1. amorphous In-Ga-Zn oxide (In:Ga:Zn = 2:1:2), O atom (neighbours Ga at 1.79 Å (which has 4 O), Ga at 1.88 Å (3 O), Zn at 2.03 Å (6 O); 2.68 Å from the defect) at an O vacancy (charge 0; the missing O was bonded to 1 In and 2 Ga; nearest metals Ga at 1.2 Å, In at 1.9 Å, Ga at 2.1 Å, Ga at 3.3 Å and Zn at 3.4 Å): LAK ΔSCF on r2SCAN geometries (remark: not checked against measurements; a learned potential made the glass; it may ionize in a larger cell) O 1s core-level binding energy shift relative to the O average in the defect-free film 0.05 eV
2. Al2O3 on GaN(0001), O atom (bonded to 2 Al at 1.72 Å with an angle of 119°; 4.8 Å into the amorphous Al2O3 from the interface at the Ga face (0001) of GaN) in a stack: HSE06 ΔSCF (remark: atoms' shifts narrowly missed their lab check; one small model of the interface; the glass has partly ordered) ΔEB(O 1s) referenced to the average line position inside the a-Al2O3 layer -0.86 eV